## amorphous InGaZnO4, O atom (neighbours Ga at 1.80 Å (which has 4 O), Zn at 1.91 Å (4 O), In at 2.18 Å (5 O)), defect-free, quenched sample 1
r2SCAN ΔSCF results
remark: not checked against measurements; a learned potential made the glass
O 1s BE shift vs. mean O BE of the defect-free film: 0.13 eV

## α-cristobalite SiO2(101) with 4.9 single silanols per nm², reaction O-SiMe3* + SiH2Cl2 → O-SiH2Cl* + SiMe3Cl (inhibitor's displacement; following O-H* + SiMe3(NMe2) → O-SiMe3* + HNMe2; the grafted Si is bonded to one O of the surface), 1.63 nm² cell
r2SCAN+rVV10 results
remark: other bonds change too
zero-point correction to ΔE_rxn, from the separated reactants to the separated products: 0.03 eV